Ge dangling bond (backed by two Si and one Ge) with B in place of the Ge near the interface of SiO2 on relaxed Si0.25Ge0.75(001), located in Si0.25Ge0.75, interface 1 at a distance of 1.4 Å by TASK (remark: one site in one model; shallow levels aren't counted) => stable charge with the Fermi level at the VBM of Si0.25Ge0.75 0.00 e, stable charge with the Fermi level at the CBM of Si0.25Ge0.75 -1 e